Calculated properties

With optB86b-vdW on r²SCAN geometries, we obtain for a substitutional Fe impurity at the Mo site in MoC (space group P6̄m2) (remark: not checked against measurements) a solution energy (against bulk Fe and bulk Mo) of 1.66 eV.